DFT results

When Re on As's site in As2Se3 in C2/m (on the 4i site with 6 Se neighbours at a mean 2.68 Å) is calculated with DFT-HSE06 (remark: this charge state isn't settled), the Re–As nearest-neighbour bond length for charge -1 is 2.46 Å, the Re dopant offset from the lattice site at q = -1 is 0.53 Å, the Re–As nearest-neighbour bond length for charge -2 is 2.38 Å and the Re dopant offset from the lattice site at q = -2 is 0.58 Å.